Calculated properties

## Sm2Bi4O9 [P2]
r2SCAN results
enthalpy of formation: -2.07 eV/atom

## ZrGeSb [P4/nmm]
r2SCAN+rVV10 results
enthalpy of formation: -0.68 eV/atom